{"compound": "Na₂NH₅", "space_group": "Cm", "method": "HSE06", "calculated E_gap [eV]": 4.25}
{"compound": "KBa3SbTe2", "space_group": "Cc", "method": "r²SCAN+rVV10", "calculated E_gap [eV]": 1.87}
{"compound": "AlCuO₂", "space_group": "I4̄m2", "method": "HSE06", "calculated E_gap [eV]": 3.02}
{"compound": "Th₂NS", "space_group": "R3̄m", "method": "r2SCAN", "calculated E_gap [eV]": 0.00}
{"compound": "Bi₃YO₆", "space_group": "R3c", "method": "HSE06", "calculated E_gap [eV]": 3.63}
{"compound": "AlSr₃O₄F", "space_group": "P4/nmm", "method": "HSE06", "calculated E_gap [eV]": 4.56}
{"compound": "ordered K₂Sn₁.₅Ge₀.₅O₃", "space_group": "R3", "method": "HSE06", "calculated E_gap [eV]": 1.62}
{"compound": "Al₈O₇Cl₈", "space_group": "Cmm2", "method": "HSE06", "calculated E_gap [eV]": 4.81}
{"compound": "HfTe2", "space_group": "P63mc", "method": "optB86b-vdW", "calculated E_gap [eV]": 0.00}
{"compound": "Pd₂Re", "space_group": "P3̄m1", "method": "r2SCAN", "calculated E_gap [eV]": 0.00}
{"compound": "CHA-type SiO₂", "method": "HSE06", "calculated E_gap [eV]": 7.55, "lab value": "SiO2 (phase not stated): band gap 9.0 eV (300 K)"}
{"compound": "RuB₁₄₄O₂₃", "space_group": "P3m1", "method": "HSE06", "calculated E_gap [eV]": 1.69}